Simulation summary

RhIrSn2 (P-3m1) by r²SCAN → ρ_calc 11.49 g/cm³, decomposition energy ΔEd (compound minus competing phases) 2 meV/atom, cohesive energy (E_coh) 5.14 eV/atom, electronic DOS g(EF) 0.37 per eV per atom
RbTaF6 (R-3) by r²SCAN → ρ_calc 4.87 g/cm³, decomposition energy ΔEd (compound minus competing phases) -58 meV/atom, cohesive energy (E_coh) 5.27 eV/atom
GaYI (No. 164) by r²SCAN+rVV10 → ρ_calc 5.53 g/cm³, decomposition energy ΔEd (compound minus competing phases) -72 meV/atom, electronic DOS g(EF) 0.21 per eV per atom
Cs₂TeO₄ (No. 12) by r²SCAN → ρ_calc 4.54 g/cm³, decomposition energy ΔEd (compound minus competing phases) 6 meV/atom, cohesive energy (E_coh) 3.67 eV/atom
NaDyPb2 (Fm-3m) by r²SCAN → ρ_calc 8.95 g/cm³, decomposition energy ΔEd (compound minus competing phases) 107 meV/atom, electronic DOS g(EF) 0.49 per eV per atom
Hg₃SCNCl₂ (No. 139) by r²SCAN → ρ_calc 6.18 g/cm³, decomposition energy ΔEd (compound minus competing phases) 168 meV/atom, cohesive energy (E_coh) 2.67 eV/atom
GaBiO₃ (No. 161) by r²SCAN → ρ_calc 8.95 g/cm³, decomposition energy ΔEd (compound minus competing phases) 51 meV/atom, cohesive energy (E_coh) 4.38 eV/atom
triclinic IrTe₂ (No. 2), spin polarisation off by r²SCAN+rVV10 → ρ_calc 10.17 g/cm³, cohesive energy (E_coh) 4.51 eV/atom, electronic DOS g(EF) 0.293 per eV per atom; vs observed: IrTe2 (P-3m1): density 10.3 g/cm³ (X-ray density)
Cr₂B₃ (No. 63) by GGA-PBEsol → ρ_calc 5.93 g/cm³, electronic DOS g(EF) 0.65 per eV per atom; vs observed: density 5.6 g/cm³ (orthorhombic)
Na3POS3 (Cmc21) by r²SCAN+rVV10 → ρ_calc 2.22 g/cm³, decomposition energy ΔEd (compound minus competing phases) -7 meV/atom, cohesive energy (E_coh) 3.79 eV/atom
Y3MgH8 (Pm-3m) by r²SCAN → ρ_calc 3.74 g/cm³, decomposition energy ΔEd (compound minus competing phases) 53 meV/atom, cohesive energy (E_coh) 3.35 eV/atom, electronic DOS g(EF) 0.20 per eV per atom
Y₂Se₂S (No. 71) by r²SCAN+rVV10 → ρ_calc 4.45 g/cm³, decomposition energy ΔEd (compound minus competing phases) 37 meV/atom, cohesive energy (E_coh) 5.67 eV/atom
Ag₅RbSe₃ (No. 125) by r²SCAN+rVV10 → ρ_calc 7.15 g/cm³, decomposition energy ΔEd (compound minus competing phases) 0 meV/atom, cohesive energy (E_coh) 3.14 eV/atom, electronic DOS g(EF) 0.06 per eV per atom
TlNaCs₂F₆ (No. 225) by r²SCAN → ρ_calc 5.55 g/cm³, decomposition energy ΔEd (compound minus competing phases) -37 meV/atom, cohesive energy (E_coh) 3.67 eV/atom
InHg (No. 166) by r²SCAN+rVV10 → ρ_calc 10.54 g/cm³, decomposition energy ΔEd (compound minus competing phases) -9 meV/atom, cohesive energy (E_coh) 1.72 eV/atom, electronic DOS g(EF) 0.41 per eV per atom
O1-NiO₂ (No. 164) by r²SCAN+U+rVV10 → ρ_calc 5.21 g/cm³, decomposition energy ΔEd (compound minus competing phases) 151 meV/atom